DFT results

Crystal, Symmetry, System, Functional, Result
Hf3 Te7, "R-3, #148", NM calculation, rev-vdW-DF2, formation energy from the elements -0.63 eV per atom
FePd, I41/amd, (112) surface, DFT (r2SCAN), vacuum work function 4.71 eV
S2 Se1 Ti2, "C2/m, #12", -, r2SCAN+rVV10, net spin moment 0.00 Bohr magnetons per atom
Cr4 Ti5, "P-3m1, #164", -, DFT (r2SCAN), mean atomic volume 15.2 Å^3/atom